Simulation summary

Task: estimate the HSE06@PBE result for GeSiO4 in Cmmm (+1% uniaxial strain along [001]).
Answer: calculated lowest direct bandgap 4.790 eV

Q: What does GW (G0W0 from PBE) give for wurtzite ZnS in P63mc?
A: The calculated lowest direct bandgap is 3.461 eV.
In experiments on it, the band gap is 3.91 eV (2H, 2 K, gap at Gamma).

Q: What does r²SCAN give for Hf2BiKO6 in No. 25 (+3% uniaxial strain along [100])?
A: The calculated lowest direct bandgap is 3.725 eV.

Task: estimate the GW (G0W0 from PBE) result for LiOH (lithium hydroxide) in No. 129.
Answer: calculated lowest direct bandgap 7.476 eV

Task: estimate the GGA-PBE result for SnTiSr2O6 in No. 225.
Answer: calculated lowest direct bandgap 3.275 eV

Task: estimate the mBJ result for HfSn3O8 in Cmmm.
Answer: calculated lowest direct bandgap 3.373 eV

Task: estimate the SCAN result for LiInO2 (lithium indium oxide) in No. 187.
Answer: calculated lowest direct bandgap 1.514 eV

Task: estimate the GFN1-xTB (tight binding) result for W4S7Te in No. 156 (-3% uniaxial strain along [11-20]) (remark: doubtful: the gap is so narrow that the bands may be crossed or inverted).
Answer: calculated lowest direct bandgap 1.063 eV

Task: estimate the PBE0@PBE result for NbTa3Se16I2 in No. 22 (remark: doubtful: the step to a band edge, which was taken from another method's bands, may not hold here).
Answer: calculated lowest direct bandgap 0.897 eV

Q: What does PBE+D3(BJ) give for MoSeTe in No. 156 (+1.5% biaxial strain in the (0001) plane, other dimensions held)?
A: The calculated lowest direct bandgap is 0.559 eV.

Task: estimate the GW (G0W0 from PBEsol) result for AuHO in No. 39 (-2.4% biaxial strain in the (100) plane) (remark: doubtful: the step to a band edge, which was taken from another method's bands, may not hold here).
Answer: calculated lowest direct bandgap 0.897 eV

Task: estimate the DFT-LDA result for W2SSe3 in P3m1 (+1% uniaxial strain along [1-100], other dimensions held).
Answer: calculated lowest direct bandgap 1.271 eV